DFT results

HSE06 run on α-Al2O3 in R-3c, substitutional carbon impurity at the oxygen site adjacent to a substitutional yttrium impurity at the aluminum site, charge -1, spin 1/2, about C1 symmetry, nucleus: O with 4 Al at 1.85 to 1.96 Å, 2.65 Å from the atom with the most spin finished: p-orbital spin population in the atom's PAW sphere = 0.019 electrons
HSE06 run on hexagonal GaN, substitutional zinc impurity at the gallium site adjacent to the fluorine interstitial, charge -1, spin 1/2, about Cs symmetry, nucleus: N with 4 Ga at 1.94 to 1.96 Å, 2.76 Å from the atom with the most spin finished: p-orbital spin population in the atom's PAW sphere = 0.052 electrons